| Formula | Symmetry | Case | Functional | Remark | Result |
|---|---|---|---|---|---|
| Pt2Ni3Al5 | P4/mmm | - | optPBE-vdW | - | computed band gap 0.00 eV |
| Sc2ZrAl5 | I4/mmm | (100) face, 4.1 Å slab | SevenNet-0 (machine-learned potential) | - | surface energy per unit area 1.49 J m-2 |
| Sr2NiGe | R3m | - | GGA-PBEsol | - | electronic density of states near the Fermi level (within about 0.2 eV) 0.871 states/eV per atom; mean magnitude of the group velocity on the Fermi surface 2.442 10⁵ m/s; G_VRH 10.83 GPa; E_VRH 28.48 GPa; elastic stiffness constant C11 68.53 GPa; elastic stiffness constant C12 25.57 GPa |
| ordered pyrite sodium superoxide | - | (110) face, 7.7 Å slab | r²SCAN | doubtful: the cells may be in different spin or electronic states, so their differences needn't come from the stated change | surface energy per unit area -0.01 J m-2 |
| PtPd3In4 | R-3m | neutral Pd_In defect (next to 7 Pd and 1 Pt), supercell of 32 atoms | HSE | - | electronic density of states near the Fermi level (within about 0.4 eV) 0.290 states/eV per atom |
| SnGeSeTe | P3m1 | neutral Ge_i defect, relative to the pure elements, supercell of 48 atoms | r²SCAN | doubtful: the cells may differ in a second way, such as a distortion that only some of them made, so their differences needn't come from the stated change | defect formation enthalpy ΔH_f 2.91 eV |
| Sr9YAg4Zn2 | P1 | near configuration | r²SCAN+SOC | - | electronic density of states near the Fermi level (within about 0.4 eV) 0.815 states/eV per atom |
| Y3Rh2In | P4/mmm | (110) face, 7.2 Å slab | HSE | - | computed band gap 0.00 eV |
| Y3C | R-3m | (11-20) surface, 7.1 Å film | HSE | doubtful: it includes the strain energy of another functional's geometry | surface energy per unit area 1.10 J m-2 |
| tin | Pa-3 | (110) face, 6.4 Å slab | GGA-PBEsol | doubtful | electronic density of states near the Fermi level (within about 0.2 eV) 0.488 states/eV per atom |
| Pd5Te | C2/m | - | GGA-PBEsol | - | average volume per atom 15.7 A^3/atom |
| RuCoNi2Si8 | I4/mmm | neutral Si vacancy (site 1 of 2), 24-atom cell | mBEEF | - | electronic density of states near the Fermi level (within about 0.4 eV) 0.321 states/eV per atom |
| Ti2Ni2Cu2InAl | P-4m2 | neutral Va_Ti defect (8-fold site), supercell of 32 atoms | GGA-PBEsol | - | electronic density of states near the Fermi level (within about 0.4 eV) 0.596 states/eV per atom |
| Na5Co2S4Br | Imm2 | Te_S defect, on 1 of 12 sublattice sites | DFT-LDA | - | total spin magnetic moment of the cell 0.000 μB; largest on-site spin moment 1.772 μB |
| magnesium indium selenide | Fd-3m | neutral Va_In defect, relative to the pure elements, supercell of 28 atoms | GGA-PBEsol | - | defect formation enthalpy ΔH_f 4.56 eV |
| Mg3Ga2Al | Ibam | (010) face, 21.3 Å slab | r²SCAN+SOC | doubtful | electronic density of states near the Fermi level (within about 0.2 eV) 0.295 states/eV per atom |